| compound | symmetry | system | method | remark | result |
|---|---|---|---|---|---|
| ordered InTe0.5Se0.25S0.25 | P3m1 | Br_Se, 1 in 4 | PBE+D3(BJ) | doubtful | net spin moment of the cell 0.096 μB; largest spin moment on one atom 0.004 μB |
| 3C-SiC | F-43m | In_Si, 1 in 27 | HSE03 | doubtful | net spin moment of the cell 0.250 μB; largest spin moment on one atom 0.025 μB |
| ordered MgS0.75Te0.25 | P3m1 | Cl_S (site 3 of 3), 16.7% Cl | PBEsol+D3(BJ) | doubtful | net spin moment of the cell 0.225 μB; largest spin moment on one atom 0.028 μB |
| In6PAs3Sb2 | P3m1 | Vac_In⁰ (site 5 of 6), 36-atom cell | PBE+D3(BJ) | doubtful: the moment doesn't fit the electron count, so bands are partly filled on this k-mesh | net spin moment of the cell 0.675 μB; largest spin moment on one atom 0.062 μB |
| LaFe4Sb12 | Im-3 | neutral B interstitial, 34-atom cell | GGA-PBEsol | doubtful | net spin moment of the cell 0.384 μB; largest spin moment on one atom 0.148 μB |
| scheelite HfGeO4 | - | Vac_Hf⁰, 24-atom cell | r2SCAN+D3(BJ) | - | net spin moment of the cell 4 μB; largest spin moment on one atom 0.721 μB |
| ordered Ge1.5Si1.5N4 | P-6 | Vac_N⁰ (next to 2 Ge and 1 Si), 28-atom cell | vdW-DF-cx | doubtful | net spin moment of the cell 0.333 μB; largest spin moment on one atom 0.098 μB |
| Zn2SSe | P63mc | Ga substituting for Zn (next to 1 S and 3 Se), 1 in 16 | PBE+D3(BJ) | doubtful: the moment doesn't fit the electron count, so bands are partly filled on this k-mesh | net spin moment of the cell 0.646 μB; largest spin moment on one atom 0.261 μB |
| AlS | P63mc | I_S (site 1 of 4), 1 in 24 | HSE | doubtful | net spin moment of the cell 1 μB |
| willemite-II Si3N4 | I-43d | neutral N interstitial, 28-atom cell | LDA | - | net spin moment of the cell 1 μB; largest spin moment on one atom 0.413 μB |
| WMoO6 | P4mm | V substituting for W, under -1.5% of biaxial strain in the (001) plane, 1 in 4 | GGA-PBE | doubtful | net spin moment of the cell 0.106 μB; largest spin moment on one atom 0.008 μB |
| KRbAgAlF6 | F-43m | Vac_K⁰, 40-atom cell | GGA-PBEsol | - | net spin moment of the cell 1 μB; largest spin moment on one atom 0.176 μB |